{"formula": "FeCoSb2PS", "sg": "Pm", "case": "2 + 2 superlattice", "xc": "DFT (PBEsol)", "mean nearest-neighbour (NN) distance of cobalt for a coordination number of 6 [Å]": 2.371, "mean nearest-neighbour (NN) distance of iron for a coordination number of 6 [Å]": 2.386}